Computed values

Crystal; Symmetry; Method; Result
B1 K3 O3; #176; MACE-MPA-0+D3(BJ) (machine-learned potential); bulk modulus 20 GPa
Ti2Ta2C3; C2/m; HSE06; formation energy -0.94 eV per atom